[DD-RSH-CAM] Ag3SO4F in P-43m, -3% [110] uniaxial strain, lateral dimensions fixed: calculated bandgap energy = 4.7 eV
[TASK] orthorhombic BaH2: calculated bandgap energy = 4.5 eV
[PBEsol0] KBrCl2 in R-3m, +1.5% shear strain between [1-100] and [0001]: calculated bandgap energy = 4.6 eV
[HSE06] AgC2N3 in Pnma, -1% equibiaxial strain in (001): calculated bandgap energy = 4.8 eV
[GW (G0W0@PBE)] Rb3AsSe4 in I-43m: calculated bandgap energy = 3.1 eV
[N12-SX] Cu2In4SbPTe4 in C222: calculated bandgap energy = 0.7 eV
[r2SCAN] BaMgAsBr in P4/nmm, (110) plane strained biaxially by +2%, remaining dimensions unchanged: calculated bandgap energy = 1.6 eV
[HSE06] alpha-NaFeO2-type SrHfN2, +1% equibiaxial strain in (0001): calculated bandgap energy = 1.0 eV
[HISS] Ta4Au in I4/m, (110) plane strained biaxially by +2%, remaining dimensions unchanged: calculated bandgap energy = 0.0 eV
[HSE06] Ba3PtO4 in I4/mmm, +0.5% biaxial strain in the (001) plane: calculated bandgap energy = 3.0 eV
[HSE06] ordered WSi1.75Ge0.25 in Imm2: calculated bandgap energy = 0.0 eV
[GLLB-SC] Sr2Ge in Fm-3m, -0.5% uniaxial strain along [111]: calculated bandgap energy = 1.1 eV
[HSE06] LiCuIn2Te4 in I-4: calculated bandgap energy = 1.6 eV
[r2SCAN+SOC] ordered SrLuCuSe1.5S1.5 in Cm, uniaxially strained by +3% along [010]: calculated bandgap energy = 1.5 eV
[DD-r2SCANH] AuInTe2 in I-42m: calculated bandgap energy = 2.0 eV
[HSE06+D3(BJ)] GeSbTe3 in R-3: calculated bandgap energy = 0.4 eV